Calculations on rhombohedral CuFe3O6 [R3] with r2SCAN+U yield an enthalpy of formation of -1.43 eV atom⁻¹.
Calculations on rhombohedral LiMgAlF6 [R3] with HSE yield a theoretical direct band gap of 10.28 eV.
With GGA-PBE, we obtain for Ba4Bi2O [I4/mmm] a magnetic moment per atom of 0.00 μB/atom.
Calculations on rhombohedral K2Ti(BO3)2 [R-3m] with HSE yield a theoretical direct band gap of 3.63 eV.
With r²SCAN, we obtain for WMo3O12 [Pm] a magnetic moment per atom of 0.00 μB/atom.
With GGA-PBE, we obtain for orthorhombic TlEuI3 [Cmcm] an enthalpy of formation of -1.25 eV atom⁻¹.
Calculations on cubic Cs2AgEuCl6 [Fm-3m] with r²SCAN yield an enthalpy of formation of -2.03 eV atom⁻¹.
With PBE+U, we obtain for tetragonal MnCl2 [I-42d] a density of 2.05 g/cm^3. When MnCl2 (scacchite, R-3m) is measured, the density is 2.977 g/cm³ (given as specific gravity).